Simulation summary

Within r²SCAN, the HfIr3/SiGe(110) metal-semiconductor junction is found to have an interface energy of -0.02 J/m². Pt3Mo on amorphous ZrO2 was studied in r²SCAN (remark: a learned potential made the glass; this method failed a lab check: effective work function on HfO₂), where its effective work function equals 4.780 eV. Within r2SCAN+rVV10, V(110) on CeO2(111) is found to have a spacing of 1.25 Å. When the interface of Ge with CuInSe2 is measured, the valence band offset is 0.48 eV (Ge's edge is the higher, amorphous Ge on fractured CuInSe2, staggered gaps, photoemission) and the conduction band offset is 0.25 eV (in size, amorphous Ge on fractured CuInSe2, staggered gaps, photoemission). I-42d CuInSe2(110) on Fd-3m Ge(110) was studied in r2SCAN+rVV10 with HSE06 band edges, where its valence offset (film less substrate) equals -0.81 eV and its conduction offset (film less substrate) equals -0.74 eV. Within r2SCAN+rVV10 with HSE06 band edges, PbZrO3(100) grown on CuGaTe2(110) is found to have a valence offset (film less substrate) of -1.37 eV and a conduction offset (film less substrate) of 0.96 eV. an a-SiO2/largely crystalline HfO2 stack with a dipole layer of 75% Tl/25% Sc oxide was studied in r²SCAN (remark: a learned potential made the glass), where its threshold shift equals -1.043 V, its added thickness equals 2.552 Å and its energy per cation from its crystalline oxide equals -0.463 eV. GdInO3(10-10) contacted by TbTe(100) was studied in r2SCAN+rVV10 with HSE06 band edges (remark: this method failed a lab check: a barrier's change between two metals on one substrate; 4f levels left out), where its electron barrier equals 0.01 eV and its hole barrier equals 3.54 eV. the interface between Tb0.7Ba0.3O0.98N0.25 and 4H-SiC was studied in r2SCAN with hybrid band edges (remark: a learned potential made the glass; 4f levels left out), where its hole barrier equals 0.16 eV. crystalline Ti3W on HfO2, with 7 O/nm² at the interface was studied in r2SCAN with HSE06 band edges (remark: a learned potential made the glass; doubtful), where its hole barrier equals 4.002 eV. Ga substituting for Si at the TiSi(010)/Si(110) interface (1.59×10¹⁴ per cm²) was studied in HSE06 (remark: an idealized interface; the same calculation in r2SCAN failed its lab check), where its shift of the electron barrier (doped less clean) equals 0.13 eV. Within r2SCAN+rVV10, P63mc CdSe(10-10) on P2/c MgWO4(11-1) is found to have a work of separation of 0.41 J/m², a shortest distance across of 2.33 Å and an interface dipole of 0.05 eV. Within r2SCAN+rVV10 with HSE06 band edges, Co(0001) on baddeleyite-type ZrO2(001) is found to have an electron barrier of 1.41 eV. Within r2SCAN+rVV10, NiAl(110) on TaN-ended TaN(11−21) (ε-TaN structure) is found to have a work of separation of 2.91 J/m², a work of adhesion (at most twice the metal's surface energy) of 2.91 J/m², a contact angle of 63 degrees and a spacing of 2.08 Å. the Ga0.1875Al0.8125N/Ga0.75Al0.25N heterojunction, (0001) orientation, at the in-plane lattice constant of AlN was studied in HSE06 + SOC, where its electron barrier from the first layer into the second equals -0.767 eV, its calculated first layer's gap equals 5.180 eV and its calculated second layer's gap equals 3.856 eV. Within r2SCAN+rVV10 with HSE06 band edges, triclinic HfZrO4(110) [baddeleyite (110)] grown on Te(10-10) is found to have a valence offset (film less substrate) of -2.38 eV and a conduction offset (film less substrate) of 2.58 eV. Within r²SCAN, largely disordered Al3Os on amorphous HfO2 with 2 O/nm² between them (remark: a learned potential made the glass; this method failed its lab check) is found to have an effective work function of 3.679 eV.